crystal & space group & method & remark & average electron effective mass [m_e] \\
\hline
NaLi5H4At2 & C222 & EV93 & - & 0.39 \\
Mg2BeHgZn2S6 & C2, No. 5 & GGA-PBEsol & - & 0.21 \\
SrLa2Se4 & Fd-3m, No. 227 & r²SCAN & - & 0.63 \\
Sn2PbGeSe2Te2 & Pm & r2SCAN+rVV10 & doubtful & 0.27 \\
Ca2CdZnTe2Se2 & Pmm2, No. 25 & GGA-PBEsol & - & 0.19 \\
AgAl3As2Se2 & P-4m2, No. 115 & GGA-PBEsol & - & 0.12 \\
RbRhTe2 & R-3m, No. 166 & GGA-PBEsol & - & 0.18 \\
Ga4Se5S & Cm, No. 8 & HLE17 & - & 0.34 \\